Simulation summary

Crystal & Theory & hop reaction energy (EFS − EIS) [eV] & Migration barrier Em [eV] \\
\hline
O hopping along O-Si⁴⁺-O in amorphous SiO2 with an oxygen vacancy (around 113: Si-O-Si 148° and 147°) & PET-MAD (a learned potential) & -0.342 & 1.45 \\
interfacial C migration in Si(110)/SiO2 at ε = +4.0% (model A, O–Si⁴⁺–O path around site 8, θ(Si–O–Si) = 129° and 153°) & HSE06 & -1.69 & 2.29 \\
Ge hopping along CH2(for O)-Si⁴⁺-CH2(for O) at a Si(110)/SiO2 interface, model D (around 6: Si-O-Si 127° and 123°) & PET-MAD (a learned potential) & -0.719 & 0.381 \\
O hopping along Sn(for Si⁰)-Si²⁺-CH2(for O) at a Si(001)/SiO2 interface, model A (entry 10: Si-Si 2.37 Å, Si-O-Si 138°) at -5.0% strain & PET-MAD (a learned potential) & 0.842 & 3.43 \\
Be diffusion step along Si(0)–Si(II)–O at the model A (001) Si–SiO2 interface strained by +4.0% (entry 20, 2.36 Å Si–Si bond, 139° Si–O–Si angle, total charge +1) & HSE06 & -0.704 & 1.33 \\
Bi migrating at the Si(001)–SiO2 boundary (path Si⁰→Si³⁺→O, model A, entry #1, r(Si–Si) = 2.39 Å, θ(Si–O–Si) = 118°) & HSE06 (CP2K, on a learned potential's structure) & 0.396 & 0.396 \\
Sb jump across Si(II)-O-Si(IV) bridge no. 30 (bond angle 160°) in model B of the SiO2/Si(001) interface at an applied strain of +6.0% & PET-MAD (a learned potential) & 0.766 & 0.818 \\
Sn diffusion along Si⁴⁺–O–Si⁴⁺ in a-SiO2 (model A, crossing 5, ∠Si–O–Si = 125°) & PET-MAD (a learned potential) & 0.224 & 0.595 \\
N diffusing along the O-Si(IV)-O linkage in vitreous SiO2 (model A, around site 79, Si-O-Si bridging angles 137° and 138°) & PET-MAD (a learned potential) & -0.169 & 2.17 \\
Si hopping along Si¹⁺-O-Si⁴⁺ at a Si(110)/SiO2 interface, model A (across 8: Si-O-Si 135°) & PET-MAD (a learned potential) & 1.58 & 1.83 \\
As migration along Si²⁺-O-Si⁴⁺ at the Si(001)/SiO2 interface (model A, across site 21, Si-O-Si angle 148°) & HSE06 (CP2K, on a learned potential's structure) & 0.437 & 0.887 \\
S hopping along Si²⁺-O-Si⁴⁺ at a Si(001)/SiO2 interface, model B (across 21: Si-O-Si 150°) at -1.5% strain & PET-MAD (a learned potential) & 0.244 & 0.839 \\
B hopping along Si³⁺-Si³⁺-O at a Si(001)/SiO2 interface, model B (entry 68: Si-Si 2.26 Å, Si-O-Si 167°) with charge +1 & HSE06 (VASP, on a learned potential's structure, smearing ev: 0.1) & -2.37 & 1.42 \\
thallium moving along the O-Al-O linkage formed by aluminum substitution for Si⁴⁺ in model C of the interface between Si(110) and SiO2 (around site 9, Si-O-Si angles of 133° and 155°) & PET-MAD (a learned potential) & 4.74 & 5.17 \\
C migration along the NH–Si⁴⁺–NH path (each NH replacing O) at the Si(001)/SiO2 interface under +2.0% strain (model A, around site 4, Si–O–Si angles of 126° and 162°) & PET-MAD (a learned potential) & 0.771 & 2.42 \\
O→O hop of Ge across Si⁴⁺ at the (110) Si/SiO2 interface (model A, site 8, θ(Si–O–Si) = 129°, 153°) & r2SCAN (VASP, on a learned potential's structure) & -0.165 & 0.501 \\